HSE06 on r2SCAN geometries gives a Ga atom (bonded to 4 O; 3.72 Å from the defect) at interstitial H (charge +1; as a hydroxyl; nearest metals Zn at 2.4 Å, Zn at 2.5 Å, Ga at 2.6 Å, Zn at 2.7 Å and Ga at 3.0 Å) in amorphous Ga-Zn-O with Ga:Zn = 2:1 (remark: such values missed their lab check; a learned potential made the glass; includes a lasting rearrangement of the glass) a gallium-71 quadrupolar coupling C_Q of -21.1 MHz.

DFT-r2SCAN gives an O atom (bonded to 1 In and 3 Zn; 3.10 Å from the defect) at an O vacancy (charge 0; the missing O was bonded to 1 In and 2 Zn; nearest metals In at 1.3 Å, Zn at 1.7 Å, Zn at 2.7 Å, Zn at 2.8 Å and Zn at 3.2 Å) in non-crystalline In–Ga–Zn oxide with [In]:[Ga]:[Zn] = 5:1:6 (remark: not checked against measurements; a learned potential made the glass; includes a lasting rearrangement of the glass; with the core hole its sign may differ) an initial-state O 1s core-level shift (CLS) from the mean O binding energy in the defect-free film of -0.18 eV and an O 1s BE shift (initial state only, same atom, defective minus pristine) of 0.04 eV.

HSE06 on r2SCAN geometries gives an O atom (bonded to 2 Ga and 1 Zn; 2.49 Å from the defect) at interstitial H (charge +1; as a hydroxyl; nearest metals Zn at 2.4 Å, Ga at 2.4 Å, Zn at 2.4 Å, Ga at 2.6 Å and Zn at 3.0 Å) in amorphous Ga-Zn oxide (Ga:Zn = 1:1) (remark: such values missed their lab check; a learned potential made the glass) a C_Q(¹⁷O) of 5.71 MHz.

DFT-r2SCAN predicts that cleavage along a (111) plane doped with Ta at Rh sites in cubic Rh (Fm-3m) (4.0 Ta per nm² or 1 per 4 primitive cells of the plane, neutral cell, cut between atomic planes 2.19 Å apart, with Ta on the relaxed surface after cleaving) (remark: r2SCAN probably overstates the clean faces' magnetism) has a Bader charge on Ta of 1.43 e, a d_min(Ta-Rh) of 2.625 Å and a height of tantalum relative to the outermost substrate atom of -0.05 Å.